Simulation summary

DFT (PBE) run on hcp cadmium metal in P6_3/mmc, +2% equibiaxial strain in (0001), other strain components zero (remark: without LO-TO splitting) finished: highest zone-center phonon frequency = 87 cm⁻¹
rSCAN run on MnFe3 in P4/mmm, (110)-plane biaxial strain: +2% finished: density of states within about 0.2 eV of the Fermi level = 0.945 states/eV per atom, mean Fermi velocity = 3.194 10⁵ m/s, spin polarisation near the Fermi level = -52.92 %, largest spin moment on one atom = 3.177 μB